MgBeSe$_2$ in I$\bar{4}$2d by Boltzmann equation in the hybrid HSE06 -> fractional contribution of the wave-like channel to κ$_{ph}$ at T = 300 K (BTE, HSE06 force constants) 0.75 %, ratio of largest to smallest principal lattice thermal conductivity at 300 K from the phonon Boltzmann equation at the HSE06 level 1.16, LTC in the most thermally resistive direction at 300 K from the phonon Boltzmann equation at the HSE06 level 17.34 W/(m·K), mean relative phonon linewidth at 300 K (BTE, HSE06) 0.58 %, average lattice thermal conductivity at 300 K (HSE06) 19.1 W/(m·K)